Computed values

gas-phase dissociative electron attachment e⁻ + Zr(NHMe)(NMe2)3 → Zr(NHMe)(NMe2)2⁻ (rearranged) + NMe2 / r²SCAN-D4//ωB97X-D3(BJ) (remark: not checked against measurements) / thermochemical onset at 0 K 3.44 eV
the gas-phase dissociative ionization e⁻ + VCp(OH) → V(OH)⁺ + Cp + 2 e⁻ / B2GP-PLYP-D3(BJ)//ωB97X-D3(BJ) (remark: not checked against measurements) / thermochemical onset at 0 K 11.42 eV